DFT results

Ti$_{2}$Ir$_{3}$Zn$_{2}$ (C2/m, no. 12) / r2SCAN (remark: metallic, and in good metals electrons carry most of the heat) / K/G: 2.32 / longitudinal acoustic velocity: 4.45 km s⁻¹ / transverse acoustic velocity: 2.33 km s⁻¹ / v$_{m}$: 2.61 km s⁻¹ / Debye temperature θ$_{D}$: 316 K / minimal lattice thermal conductivity (k$_{min}$): 0.84 W/(m·K)
ordered MoAs$_{0.5}$P$_{0.5}$ (Imm2, no. 44) / r2SCAN / unscreened Drude ħω_p: 4.18 eV / lowest unscreened intraband plasma energy over electric-field directions: 3.85 eV / lowest plasmon energy: 22.15 eV / absorptance averaged over the solar spectrum in the opaque limit: 49 % / VLT (10 nm film): 21 % / energy width ΔE of the hyperbolic window: 0.00 eV
MgPd$_{5}$Pt$_{2}$ (Pbam, no. 55) / r2SCAN / interband contribution to ε$_{2}$ at 3 eV: 10 / interband contribution to ε$_{2}$ at 5 eV: 4.7
SrCaFeSnO6 (F-43m) / r2SCAN+U / unscreened Drude ħω_p: 2.02 eV / absorptance averaged over the solar spectrum in the opaque limit: 75 % / VLT (10 nm film): 89 % / mean imaginary part of the interband dielectric function from 800 to 2500 nm: 7.7
Pd$_{4}$AuIn (C2/m, no. 12) / r2SCAN / mean Bader charge on palladium atoms: -0.15 e / mean Bader charge on gold atoms: -0.27 e / mean Bader charge on indium atoms: 0.89 e
Li$_{3}$Co$_{4}$O$_{8}$ (R$\bar{3}$m, no. 166) / r2SCAN+U / Bader volume averaged over Li sites: 2.9 Å^3 / Bader volume averaged over Co sites: 7.0 Å^3 / Bader volume averaged over O sites: 11.5 Å^3
CsLiCd$_{2}$Cl$_{6}$ (C2/c, no. 15) / r2SCAN+rVV10 / NN Li–Cl separation: 2.32 Å / NN Cd–Cl separation: 2.45 Å / NN Cs–Cl separation: 3.39 Å
BaAgBi$_{2}$ (P4/nmm, no. 129) / r2SCAN+rVV10 / barium 5p occupation number per atom: 6.0 / occupied Ba 5p band centre relative to E$_{F}$: -13.37 eV / silver 4d occupation number per atom: 9.8 / occupied Ag 4d band centre relative to E$_{F}$: -4.65 eV / bismuth 6s occupation number per atom: 1.9 / occupied Bi 6s band centre relative to E$_{F}$: -10.47 eV